Compound  Symmetry  Theory  Result
Sn₂GeSeTe₂  P3m1  PET-OMAD-S (machine-learned potential)  shear modulus (VRH average) 20.72 GPa; aggregate Young's modulus Y (VRH) 52.67 GPa; C11 71.60 GPa; C12 20.15 GPa; C13 28.66 GPa; C33 49.43 GPa
TiAl (titanium aluminide)  P-6m2  GGA-PBEsol  volume per atom 16 Å^3/atom